First-principles data

When the reaction O-VO(OiPr)2* + H2O → O-V(OH)2(OiPr)2* (addition across a double bond; following O-H* + VO(OiPr)3 → O-VO(OiPr)2* + iPrOH; the grafted V is bonded to one O of the surface) on hydroxylated α-cristobalite SiO$_2$(101) with 4.9 single silanols per nm² (periodic surface cell, 1.63 nm²) is calculated with HSE06-D3(BJ)//r²SCAN+rVV10 (remark: not checked against measurements), the energy of adsorption before reaction, with negative values for bound states is -0.72 eV, the reaction energy relative to the separated reactants is 0.42 eV and the reaction energy relative to the separated reactants, product at the best site found is 0.30 eV. When the C–Zr complex (C$_\text{O}$–Zr$_\text{Hf}$) in monoclinic hafnium dioxide (P2$_1$/c, No. 14) (charge +1, spin 1/2, on the O site with 3 Hf at a mean 2.08 Å, about C1 symmetry, nucleus: Hf with 6 O at 2.07 to 2.25 Å and 1 C at 2.21 Å, 2.21 Å from the atom with the most spin) is calculated with HSE, the site spin magnetisation (Voronoi-cell integration) is 0.016 electrons and the d-orbital spin population in the atom's PAW sphere is 0.010 electrons.